HSE06 run on α-Al₂O₃, nitrogen substituting for oxygen adjacent to nitrogen substituting for oxygen, charge +2, spin 1, about C1 symmetry, nucleus: Al with 4 O at 1.74 to 2.08 Å and 2 N at 1.94 to 2.08 Å, 1.94 Å from the atom with the most spin (remark: the isotropic part lacks core polarization) finished: ²⁷Al isotropic hyperfine coupling constant = -6.50 MHz, ²⁷Al dipolar hyperfine coupling b (A∥ = a_iso + 2b) = 2.80 MHz